Simulation summary

1. scandium atom replacing tungsten in a free-standing 2H-WSe2 monolayer: r2SCAN+rVV10 (remark: a lower bound, as the guest's own compounds aren't counted; not checked against measurements) formation energy when neutral (W-rich, with Sc from hcp Sc) -0.70 eV, formation energy when neutral (Se-rich, with Sc from hcp Sc) -2.32 eV